DFT results

Q: What does MACE-MPA-0 (machine-learned potential) give for cubic ordered RbTa0.5Nb0.5O3 in Fm-3m, No. 225 (remark: without LO-TO splitting)?
A: The highest optical phonon frequency at Γ is 824 cm^-1.